First-principles data

At the HSE06-D3(BJ)//r²SCAN+rVV10 level, the reaction SiH4(g) + Cl* → H* + SiH3Cl(g) (exchange with a surface group; the two bonds swap partners) at a surface Si atom on chlorine-covered silicon (001)-2×1 surface with its in-plane lattice parameter changed by −3.0% (2.22 nm² surface cell) (remark: not checked against measurements) shows an adsorption energy of the reactant before it reacts (negative values mean binding) of -0.15 eV, an energy of reaction between isolated reactants and isolated products of 0.00 eV and an E(adsorbed products) − E(separated reactants), before desorption of 0.22 eV. According to rev-vdW-DF2//r²SCAN+rVV10, the etch step H(g) → H (on its neighbour O), with none of the surface's bonds parted (the first reaction of H• near the Si-O back bond of (*O)2(*S)SiF; S in place of one of the site's O neighbours) on α-cristobalite SiO2(101) with 4.9 single silanols per nm² (1.63 nm² cell) (remark: not checked against measurements) has a ΔE$_{ads}$ before reaction (negative if bound) of -0.08 eV and a reaction energy referenced to the separated reactants of 0.52 eV.